Simulation summary

compound; space group; method; NN Mn–Cl separation [Å]; NN Ag–Cl separation [Å]; NN Na–Cl separation [Å]
NaAgMnCl6; C2; r2SCAN+U+rVV10; 2.27; 2.43; 2.75